Simulation summary

Compound & Space group & Theory & Static permittivity \\
\hline
ZnCsBP$_{2}$O$_{8}$ & P-1, No. 2 & r²SCAN & 6.2 \\
Fe$_{3}$MnCa$_{4}$O$_{10}$ & P2$_{1}$/c, No. 14 & r2SCAN+U and HSE06 & 15.6 \\
Ca$_{2}$CN$_{2}$F$_{2}$ & P-3m1, No. 164 & r²SCAN & 7.1 \\
TaTeO$_{5}$ & P1, No. 1 & r²SCAN & 31.2 \\
GaMnLa$_{3}$Se$_{7}$ & P6$_{3}$, No. 173 & r2SCAN+rVV10 and HSE06 & 18.2 \\
MoInSr$_{2}$O$_{6}$ & P2$_{1}$/c, No. 14 & r2SCAN+U and HSE06 & 22.5 \\
Ba2AgInO4 & P4/mmm & r²SCAN & 19.6 \\
SnCa$_{2}$SrSe$_{4}$ & P2/m, No. 10 & r2SCAN and r2SCAN+rVV10 & 27.2 \\